First-principles data

Task: estimate the transition-state theory on optB88-vdW//r²SCAN+rVV10 (no better than guessing on published processes) result for the initial uptake of tetrakis(dimethylamido)hafnium after the inhibitor (diethylamino)trimethylsilane (100 Pa; a layer with a one-molecule gap in each cell wherever it stays) on bare W(110) versus amorphous HfO2 with 6.7 OH per nm² (precursor at 10 Pa) (remark: r2SCAN+rVV10 missed its lab check on sticking probabilities; first steps on ideal surfaces, not a film's selectivity; one patch of a glass that a learned potential made; this approach missed its lab check on selectivity; uptake on W(110) may be too high).
Answer: log10 of the uptake rate on W(110) over that on HfO2 (150 °C) 0.0